Simulation summary

Ba2OPo (P4/nmm) / HSE / θ_D from the mean sound velocity 166.9 K
K2Li4PSb (Pmm2) / HISS / calculated E_g^dir 1.588 eV / directional harmonic mean hole mass ⟨1/m_h*⟩⁻¹ 0.417 m_e / VRH shear modulus G 12.88 GPa / E_VRH 32.01 GPa / Poisson's ratio ν_H in the Hill approximation 0.242 / polycrystalline longitudinal elastic wave velocity v_l 4.165 km s⁻¹
TaTi3C2N2 (I4/mmm) / mBEEF / formation energy -1.3 eV atom⁻¹
Ba2Cu2In intermetallic (Immm) / vdW-DF3-opt1 / calculated band gap 0.0 eV
manganese iridium boride Mn2IrB2 (Cmmm) / r²SCAN / calculated density 10.68 g/cm3 / average nearest-neighbor distance 2.059 Å / unit-cell parameter a 2.973 Å / unit-cell parameter b 10.95 Å / c-axis length 3.093 Å / avg. NN distance at the Ir site (2 neighbors) 2.248 Å
Ga4AlP3As2 (R3m), under biaxial strain of -1.5% in the (10-10) plane / MACE-MPA-0+D3(BJ) (machine-learned potential) / E(ε) − E(0) 4.624 meV/atom / average of the two in-plane principal stresses (tension taken as positive) -2.344 GPa
ZrCoPtZn (F-43m) / r²SCAN / lowest optical-branch frequency at the BZ center (negative for an imaginary mode) 139.1 cm-1
cesium zinc arsenide Cs4ZnAs2 (R-3m) / mBJ / directional harmonic mean hole mass ⟨1/m_h*⟩⁻¹ 1.614 m_e
Cs4ZnP2 (R-3m) / GGA-PBEsol / θ_D from the mean sound velocity 128.5 K
VW4 intermetallic (R-3m) / PET-OMAD-S (machine-learned potential) / mean atomic volume 15 Å³/atom
MgCu2GeTe4 (I-42m), at 2 GPa / HSE / mean atomic volume 28 Å³/atom
chalcopyrite GaAlAs2 / B1WC / calculated band gap 2.1 eV
As4Se4IBr3 (Cm) / MACE-MPA-0+D3(BJ) (machine-learned potential) / formation energy -0.4 eV atom⁻¹
Ga5P3Sb2 (R3m) / HSE (remark: doubtful: the gap is so narrow that the bands may be inverted) / electron effective mass 0.13 m_e
iron disilicide (FeSi2) (P4/mmm), under biaxial strain of -2.4% in the (001) plane / r²SCAN / strain along the (001) plane normal 1.048 %
CsNaHgS2 (I-4m2) / WC / calculated E_g^dir 0.899 eV
zirconium tungsten titanium silicide Zr2WTiSi4 (Pm) / GGA-PBEsol / B_0 171 GPa
TaW2Ti2 intermetallic (I4/mmm) / PBEsol+SOC (remark: doubtful: it includes the strain energy of another functional's geometry) / formation energy 0.0 eV atom⁻¹
CsRbTlInO4 (P2/m) / GGA-PBEsol / electron effective mass 0.28 m_e
magnesium zinc selenide Mg3Zn2Se5 (I-4m2) / EV93 / electron effective mass 0.21 m_e
magnesium cadmium telluride MgCd4Te5 (I-4) / GGA-PBEsol / mean atomic volume 34 Å³/atom
V6Mo (R-3), -1.5% biaxial strain in the (0001) plane / r²SCAN / unit-cell parameter a 11.02 Å / c-axis length 2.690 Å / calculated density 7.066 g/cm3 / average nearest-neighbor distance 2.515 Å / d_min(V–first shell) 2.504 Å / maximum first-shell V–neighbour separation r_max 3.035 Å
Sc2SSeH2 (P-3m1) / HISS+SOC / calculated E_g^dir 2.115 eV
Heusler TiFe2Ga / MS2 / magnetic moment 0.2 μB per atom